Simulation summary

crystal; case; theory; remark; thermochemical threshold energy at 0 K [eV]
gas-phase electron-impact dissociative ionization e + MoFCl₅ → MoCl₅⁺ + F + 2e; -; PBE0-D3(BJ)//ωB97X-D3(BJ); not checked against measurements; 11.88
gas-phase dissociative electron attachment e⁻ + Rh(NMe2)3 → Rh(NMe2)2⁻ + NMe2; -; r²SCAN-D4//ωB97X-D3(BJ); "not checked against measurements; a ground state's spin is unsure"; 1.55
gas-phase dissociative electron attachment e⁻ + isoprene → CH2CHCCH2 + CH3⁻; parent molecule: 2-methyl-1,3-butadiene; B2GP-PLYP-D3(BJ)//ωB97X-D3(BJ); not checked against measurements; 3.86
the gas-phase dissociative electron attachment e⁻ + NiCl(NH2) → NiCl + NH2⁻; -; PBE0-D3(BJ)//ωB97X-D3(BJ); not checked against measurements; 2.64
gas-phase dissociative ionization e⁻ + V(OMe) → V + OCH3⁺ (rearranged) + 2 e⁻; -; PBE0-D3(BJ)//ωB97X-D3(BJ); "not checked against measurements; a ground state's spin is unsure"; 11.50
gas-phase electron-impact dissociative ionization e + YCl₃(CO) → YCl₃⁺ + CO + 2e; -; CCSD(T)//ωB97X-D3(BJ); not checked against measurements; 11.33
gas-phase dissociative ionization e⁻ + TiH(NHMe)3 → Ti(NHMe)3 + H⁺ + 2 e⁻; -; PBE0-D3(BJ)//ωB97X-D3(BJ); not checked against measurements; 16.24
gas-phase dissociative electron attachment e⁻ + Si(SiMe3)Cl2 → Si(SiMe3)Cl⁻ + Cl; -; CCSD(T)//ωB97X-D3(BJ); not checked against measurements; 2.16
H₂O-loss channel in gas-phase electron ionization of GeH₂(OH₂) yielding 2 electrons and GeH₂⁺ as loosely associated fragments; -; CCSD(T)//ωB97X-D3(BJ); not checked against measurements; 9.33
the gas-phase dissociative ionization e⁻ + IrF4 → IrF3⁺ + F + 2 e⁻; -; r²SCAN-D4//ωB97X-D3(BJ); "not checked against measurements; includes a large, rough spin-orbit shift; a ground state's spin is unsure"; 14.92
gas-phase electron-impact dissociative ionization e + GeF₃(NH₂) → GeF₃⁺ + NH₂ + 2e; -; ωB97M-V//ωB97X-D3(BJ); not checked against measurements; 13.94
gas-phase dissociative ionization e⁻ + InMePh → InMe⁺ + Ph + 2 e⁻; -; ωB97M-V//ωB97X-D3(BJ); not checked against measurements; 8.96
gas-phase dissociative ionization e⁻ + ScH(OMe)2 → Sc(OMe)2 + H⁺ + 2 e⁻; -; B2GP-PLYP-D3(BJ)//ωB97X-D3(BJ); not checked against measurements; 16.57
the gas-phase dissociative ionization e⁻ + BMe3(PH3) → BMe3 + PH3⁺ + 2 e⁻; -; B2GP-PLYP-D3(BJ)//ωB97X-D3(BJ); not checked against measurements; 9.74
gas-phase dissociative electron attachment e⁻ + InCl3(NMe3) → InCl3⁻ + NMe3; -; ωB97M-V//ωB97X-D3(BJ); not checked against measurements; -0.84
gas-phase electron-impact dissociative ionization FeH(CO) + e⁻ → H⁺ + Fe(CO) + 2e⁻; -; CCSD(T)//ωB97X-D3(BJ); "not checked against measurements; a ground state's spin is unsure"; 16.83